First-principles data

r2SCAN+rVV10 gives (cyclopentadienyl)tris(dimethylamido)hafnium adsorbed on a full inhibitor layer of aniline (bound by aniline → C6H6N* + ½ H2; 2.0 per nm²), less one molecule per cell, on clean (110) facet of W (cell footprint 1.48 nm²) a d_min(C_molecule–W_surface) of 2.16 angstrom, a z(Hf, precursor) − z(top heavy atom, undisturbed layer) of 1.9 angstrom and a total Bader charge of the adsorbed molecule of -1.14 e.